DFT results

formula; case; method; remark; result
Sc(Me-amd)3 adsorbed on Al/Sc-terminated Al3Sc(111) precovered with 15.3 Al per nm²; 2.03 nm² cell, Me-amd: N,N'-dimethylacetamidinate; RPBE//rev-vdW-DF2; "the same calculation in rev-vdW-DF2 missed its lab check on clean surfaces; the surface itself rearranges; the layer rearranges into a higher form than its reference, and a lower one may exist; it binds differently on the clean surface"; change in adsorbate binding energy from the clean surface (positive = weakened, negative = strengthened) -0.54 eV
MoSi2(110) surface step SiCl2I(a) → SiCl2(a) + I(a) (tetragonal phase, Mo/Si-terminated); -; harmonic transition-state theory on r2SCAN+rVV10//rev-vdW-DF2; the same calculation in rev-vdW-DF2 missed its lab check on barriers; common logarithm of the rate constant of the back reaction in s⁻¹ per site, at 300 °C and unit coverages 10.7